Simulation summary

DFT (PBEsol) predicts that hafnium titanate [No. 13] (remark: doubtful: the cells may differ in a second way, such as a distortion that only some of them made, so their differences needn't come from the stated change) has a me* of 2.03 m₀.
GFN1-xTB (tight binding) predicts that W₃SeS₄Te [No. 8] (remark: doubtful: it relaxed to a cell whose proportions differ from the given one's by over 8%) has a me* of 0.61 m₀.
DFT (r2SCAN) predicts that KHI2 [I4/mcm] has a me* of 0.77 m₀.
DFT (r2SCAN) gives LaSeS [Cm] a me* of 0.60 m₀.
HISS predicts that MgSnCoF6 [P312] has a me* of 0.95 m₀.
DFT (LDA) predicts that AlGa₂P₂Sb [No. 44] (remark: doubtful) has a me* of 0.19 m₀.
WC gives Ga₂Cs₂P₂O [No. 12] a me* of 0.31 m₀.
HISS predicts that Au₂SrSiSe₄ [No. 23] has a me* of 0.26 m₀.
GLLB-SC predicts that PtHf₂S₆ [No. 12] has a me* of 1.22 m₀.
PBEsol+D3 gives CdKFBrCl [No. 6] a me* of 0.46 m₀.
rVV10 gives PtSn₂Hf₂Se₁₀ [No. 8] (remark: doubtful) a me* of 1.14 m₀.
TM predicts that Mo₄ZrHfO₁₆ [No. 6] has a me* of 0.90 m₀.
N12 predicts that WZn₂MgN₄ [No. 121] has a me* of 0.64 m₀.
DFT (r2SCAN) predicts that InKAs [No. 2] has a me* of 0.19 m₀.
DFT (LDA) predicts that TiNa₂TeO₆ [No. 148] has a me* of 0.60 m₀.
hybrid DFT (HSE06) predicts that Cu₃La₃Mg₃As₅P [No. 157] has a me* of 0.47 m₀.
HSEsol gives Co₄Nb₄Si₃Ge [No. 215] a me* of 0.24 m₀.
DFT (PBEsol) gives Cd2MgZnSTe3 [Cm] a me* of 0.12 m₀.
DFT (PBEsol) predicts that KNa2YBrCl5 [P1] (remark: doubtful) has a me* of 4.08 m₀.
rSCAN predicts that AlSiO₃ [No. 162] (remark: doubtful) has a me* of 2.39 m₀.
DFT (PBEsol) gives Mg4SnTe4Se [Cm] (remark: doubtful) a me* of 0.80 m₀.
AK13 predicts that SrVSbO6 [Cm] (remark: doubtful) has a me* of 6.88 m₀.
vdW-DF2 predicts that Be2SnGeP4 [I-4] has a me* of 0.37 m₀.
r2SCAN+rVV10 gives SnCdPbS₃ [No. 156] a me* of 0.27 m₀.
hybrid DFT (HSE06) gives Al₄AuAg₃S₂Te₆ [No. 1] a me* of 0.16 m₀.
hybrid DFT (HSE06) gives HgZnGe₂P₃As [No. 1] a me* of 0.09 m₀.
DFT (LDA) gives a sheet of YHBrI [P-3m1] (2 layers) a me* of 1.30 m₀.
hybrid DFT (HSE06) gives AlGaNP [No. 26] a me* of 0.27 m₀.
hybrid DFT (HSE06) gives CdInGaSe2Te2 [C2] a me* of 0.16 m₀.
OFR2 predicts that Al₄Te₅S [No. 8] has a me* of 0.38 m₀.
hybrid DFT (HSE06) gives a sheet of Pb5S2I6 [C2/m] (2 layers) a me* of 0.37 m₀.
HSE06+D3 predicts that a sheet of γ-InSe [R3m] (3 layers) has a me* of 0.16 m₀.